Calculated properties

Sr₂ScSnO₆ (Fm-3m) / r²SCAN / ΔH_f -2.75 eV per atom